wurtzite aluminum nitride, (C(N)–Li(Al)) defect complex, charge -2, spin 1/2, about C3v symmetry, nucleus: Al with 4 N at 1.87 to 1.90 Å, 4.25 Å from the atom with the most spin, mean of 6 alike; HSE06; e²qQ/h of ²⁷Al 2.21 MHz; asymmetry parameter η 0.88; atomic spin population (Voronoi partitioning) 0.002 electrons; local p-channel spin population (PAW-sphere projection) 0.001 electrons
alpha-Al2O3 (space group R-3c), Mg on Al's site next to Y on Al's site, charge 0, spin 1/2, about C1 symmetry, nucleus: Al with 6 O at 1.80 to 1.99 Å, 1.97 Å from the atom with the most spin; PBEsol on HSE06 geometries (remark: the sign means little, as η is near 1); e²qQ/h of ²⁷Al 3.85 MHz